CH₃CHNCH₃(a) → CH₃CNCH₃(a) + H(a) on NiSi(111)-Ni/Si by harmonic transition-state theory on optB88-vdW//rev-vdW-DF2 (remark: the same calculation in rev-vdW-DF2 missed its lab check on barriers) → log10 of the forward rate constant in s⁻¹ (200 °C) 7.5, log10 of the forward rate constant in s⁻¹ (300 °C) 8.5, log10 of the forward rate constant in s⁻¹ (400 °C) 9.3, log10 of the backward rate constant in s⁻¹ (300 °C, per site at unit coverages) 6.2, log10 of the reaction probability per collision from the gas (300 °C) 0.0
freestanding HfO₂ membrane with (001) faces and 6 cation layers, derived from the monoclinic P21/c polymorph, 2×1 cell, bare, doped with 2 N for O and 1 O vacancy per 53 Å² cell, dopants in the second cation layer by LDA on r²SCAN+rVV10 geometries (remark: not checked against measurements) → solution energy (taking up NH3 and giving off H2O) 3.263 eV per N, change on doping in the vacuum-level step (face near the dopants minus far face) -0.15 eV
gas-phase reaction [Al(OiPr)3]2 → 2 Al(OiPr)3 by a collision-limit estimate on ωB97M-V//PBE0-D3(BJ) (remark: not checked against measurements) → log10 of an upper bound on the high-pressure rate constant in s⁻¹ (200 °C) -11.6, log10 of an upper bound on the high-pressure rate constant in s⁻¹ (300 °C) -6.0, log10 of an upper bound on the high-pressure rate constant in s⁻¹ (400 °C) -2.1
a-InGaZnO₄ obtained at a quenching rate of 3 K ps⁻¹, O atom (neighbours Ga at 1.86 Å (which has 4 O), In at 2.06 Å (5 O), In at 2.20 Å (5 O)), no defects, quench no. 2, restructured to lower energy, spectral broadening 1 eV, energy calibration based on the experimental peak position of ZnO by LAK with a full core hole on r²SCAN geometries (remark: not checked against measurements; a learned potential made the glass) → peak cross-section of the O K-edge absorption (1st of 3 peaks) 0.77 Mb, peak cross-section of the O K-edge absorption (2nd of 3 peaks) 0.99 Mb, peak cross-section of the O K-edge absorption (3rd of 3 peaks) 0.58 Mb